Compound; Symmetry; System; Theory; ΔE_f [eV]
orthorhombic In2STe2; Fdd2, #43; neutral tellurium vacancy (VTe), 30-atom cell, from the pure elements; r2SCAN; 1.3